Calculated properties

## Cs6Ni5F16 (space group Cmce)
r2SCAN+U shifted to the HSE06 gap results
n∞: 1.53
electronic part of the relative permittivity (εel): 2.35
n at 589 nm: 1.54
static electronic birefringence: 0.006
optical birefringence at 589 nm: 0.006
Abbe number: 76

## AgCuO2 (space group I4122)
r2SCAN shifted to the HSE06 gap results
n∞: 3.79
electronic part of the relative permittivity (εel): 14.3
n at 589 nm: 3.77
static electronic birefringence: 0.367
optical birefringence at 589 nm: 0.909
optical absorption edge at 1 μm⁻¹ (direct transitions only): 1.73 eV